crystal  space group  system  method  remark  result
Fe2PtPdNi2  P4/mmm  (110) surface, 11.1 Å film  r2SCAN+rVV10  -  work function 4.82 eV
Ir2InO6  #162  neutral interstitial nitrogen atom, simulation box of 27 atoms  LDA  -  density of states within about 0.4 eV of the Fermi level 0.586 states/eV per atom; spin polarisation near the Fermi level -3.17 %; net spin moment of the cell 1.173 μB; largest spin moment on one atom 0.251 μB
NbTe5  Cmcm  neutral Nb interstitial, 36-atom cell, Nb-rich  HSE06+D3(BJ)  doubtful: it includes the strain energy of another functional's geometry  formation energy -0.73 eV
BaCaAg2SeTeF2  Imm2  -  SevenNet-l3i5 (machine-learned potential)  -  volume 22.7 Å³ per atom
Ga3AlAs4  #4  cadmium atom occupying a gallium lattice site (site 3 of 3), 1 out of 12  MACE-MPA-0 (machine-learned potential)  -  substitution energy 0.52 eV
Ta2W4Mo  R-3m  neutral W vacancy (next to 3 Mo, 4 Ta and 7 W), 28-atom cell  r²SCAN  -  mean outward shift of the defect site's first shell of neighbours -0.027 Å; largest shift of a host atom 0.084 Å
SrBi2SnO6  #146  indium atom occupying a tin lattice site, 1 out of 4  HSE06  -  calculated widest gap near the Fermi level 3.528 eV; calculated gap between filled and empty levels 0.000 eV
Cd5Zn5S8Se2  Cm  neutral Zn vacancy (site 5 of 5), 40-atom cell  LDA  doubtful: the moment doesn't fit the electron count, so bands are partly filled on this k-mesh  net spin moment of the cell 0.653 μB; largest spin moment on one atom 0.091 μB
IrCoCu2Al6  #156  nickel atom occupying a copper lattice site (next to 8 Al and 3 Co), Ni doping level: 12.5%  r²SCAN  -  density of states within about 0.4 eV of the Fermi level 0.290 states/eV per atom
CrCo  #51  -  PET-OMat-S (machine-learned potential)  -  volume 10.8 Å³ per atom
CV2  #164  tin atom occupying a vanadium lattice site, 1 out of 18  r2SCAN+SOC  -  density of states within about 0.4 eV of the Fermi level 0.520 states/eV per atom
Y2ZnAl  #123  neutral yttrium antisite on the aluminum site, pure-element reservoirs, 32-atom supercell  HSE06  doubtful: it includes the strain energy of another functional's geometry  formation energy 2.24 eV
K4NaAt5  #166  neutral astatine antisite on the potassium site (site 2 of 2), simulation box of 30 atoms  r²SCAN  -  net spin moment of the cell 2 μB; largest spin moment on one atom 0.939 μB
In3AlN2As2 (010) surface  #8  5.5 Å thick layer  r2SCAN+rVV10  -  ionization potential 5.13 eV
Mo2RhCo  #123  tungsten atom occupying a molybdenum lattice site, 1 out of 16  HSE06  -  density of states within about 0.4 eV of the Fermi level 0.429 states/eV per atom
HfZr2N  #71  -  MACE-MPA-0 (machine-learned potential)  without LO-TO splitting  highest zone-center phonon frequency 475 cm⁻¹